Calculated properties

Task: estimate the DFT (r2SCAN) result for Sr₃Fe₂O₅ (space group Immm, No. 71) (at a pressure of 4 GPa).
Answer: magnetization M 0.7 μ_B/atom

Q: What does DFT (PBEsol) give for KSmSe₂ (space group R3̄m, No. 166) (at a pressure of 1 GPa)?
A: The theoretical E_g is 0.0 eV.

Q: What does DFT (r2SCAN) give for Li₂Sr₂PAs (space group P6̄m2, No. 187)?
A: The formation energy per atom is -1.2 eV atom⁻¹.

Task: estimate the PET-OMat-S+D3(BJ) (machine-learned potential) result for HfZrS3Se (space group Pm).
Answer: min. optical phonon freq. at Γ (imag. as negative) 65.40 cm^-1

Q: What does r2SCAN0 give for CuAuZnGeS₄ (space group I4̄, No. 82)?
A: The theoretical E_g is 2.6 eV.

Q: What does PET-OMAD-S (machine-learned potential) give for PtPdAgIn (space group Pmmm, No. 47)?
A: The incompressibility is 157 GPa.

Task: estimate the DFT (LDA) result for BaCa₂S₃ (space group Immm, No. 71).
Answer: theoretical min. direct gap 1.794 eV

Q: What does DFT (PBEsol) give for GaInAs2 (space group R-3m)?
A: The formation energy per atom is 0.0 eV atom⁻¹.

Q: What does DFT (r2SCAN) give for Ni5SnSb (space group P4/mmm)?
A: The ρ_calc is 9.121 g/cc, the avg. NN distance r_NN is 2.545 angstrom, the a-axis lattice constant is 3.718 angstrom, the length of lattice vector c is 7.030 angstrom and the average first-shell bond length around the Ni site is 2.596 angstrom.

Q: What does PET-OMAD-S (machine-learned potential) give for Ga₃Al₂N₃P₂ (space group R3m, No. 160)?
A: The elastic tensor component C44 is 61.53 GPa, the Poisson's ratio (Hill) is 0.287, the Vickers hardness (empirical model) is 9.107 GPa, the longitudinal wave velocity of the polycrystalline aggregate is 6.880 km/s, the shear sound speed (polycrystalline) is 3.757 km/s and the Debye characteristic temperature from elastic data is 514.4 K.

Task: estimate the DFT (PBEsol) result for FrNa₂AsS₄ (space group I4̄2m, No. 121) (under biaxial strain of +2.25% in the (100) plane).
Answer: E(ε) − E(0) 3.106 meV atom⁻¹ and avg. in-plane stress (+ = tension) 0.751 GPa

Task: estimate the DFT (r2SCAN) result for BaCuAl₂ (space group R3̄m, No. 166) (remark: doubtful).
Answer: Drude ħω_p (ab-plane component) 5.213 eV and intraband plasma energy for polarisation parallel to the c axis 3.534 eV

Task: estimate the r2SCAN+SOC result for TiNb₂ (space group Cmcm, No. 63).
Answer: D(E) averaged from about 0.2 eV below to about 0.2 eV above E_F 1.395 states/eV per atom

Task: estimate the hybrid DFT (HSE06) result for Ti6CuTe2 (space group P-62m) (remark: doubtful: the average over energy may be far from the value at the Fermi level itself, and can even change the other way).
Answer: D(E) averaged from about 0.2 eV below to about 0.2 eV above E_F 0.366 states/eV per atom

Q: What does DFT (r2SCAN) give for Ta₂NbSn₃Se₆ (space group P6̄2m, No. 189)?
A: The theoretical E_g is 0.0 eV.

Q: What does DFT (PBEsol) give for Mg₂La₃Zn (space group Cmmm, No. 65)?
A: The cell volume per atom is 28 A^3/atom.